Formula; Case; Theory; Remark; Result
Ga dangling bond (two As and one O neighbours) near the interface of Al2O3 on Ga-terminated GaAs(001); 0.8 Å into the GaAs from interface 1, the upper cation-terminated (001) face of GaAs against Al2O3, total charge 0, reaction: among the atoms of Ga-H + HF, a step that breaks Ga-H, Al-O, Al-O, O-Al and F-H and forms Ga-O, O-Al, O-Al, Al-F, Al-F, Al-O, Al-O and H-H; RPBE; "one path at one site in one model; the products have a lower arrangement; not checked against measurements"; EFS relative to isolated neutral passivated site + HF(g) 0.21 eV
amorphous In2O3; "In atom (with a share of the trapped electrons; neighbours O at 2.16, 2.19, 2.24, 2.28 and 2.30 Å; nearest metal In at 3.06 Å; 2.09 Å from the defect) at an O vacancy with one H 2.8 Å away (charge -1; as H on metal; the missing O was bonded to 4 In; the metals nearest to the vacant site are In at 1.8 Å, In at 2.1 Å, In at 2.1 Å, In at 2.6 Å and In at 3.7 Å)"; LAK on r2SCAN geometries; "such values missed their lab check, which had only other elements; a learned potential made the glass; it may ionize in a larger cell; metals trap two of the electrons, and in HSE06 such forms are almost never as stable as charge +1"; "nuclear quadrupole interaction constant C_Q(¹¹⁵In) 142 MHz; asymmetry parameter of the nuclear quadrupole interaction 0.53"